Q: What does transition-state theory on PBEsol with r2SCAN+rVV10's prefactor give for a single Co adatom on Mo-substituted Ta(110) (Mo in 1/4 of the top layer) (remark: not checked against measurements; functionals disagree on its spin; the added element's arrangement is assumed)?
A: The rate constant k_hop(25 °C) per path, easiest direction is 1.0 s⁻¹, the rate constant k_hop(100 °C) per path, easiest direction is 320 s⁻¹, the rate constant k_hop(250 °C) per path, easiest direction is 220000 s⁻¹ and the rate constant k_hop(400 °C) per path, easiest direction is 8.6e+06 s⁻¹.